Computed values

formula; space group; system; theory; mass-weighted lattice relaxation ΔQ between the 0 and -1 charge states [amu^½ Å]; largest shift in atomic position between the relaxed 0 and -1 charge states [angstrom]
alpha-quartz silicon(IV) oxide; #154; complex of a native oxygen interstitial and phosphorus incorporated on the silicon sublattice (O_i–P_Si), spin-polarized, total moment 1 μB at charge state 0 and 0 μB at charge state -1, not the lowest-energy structure but a metastable one at charge state 0; HISS; 4.60; 0.62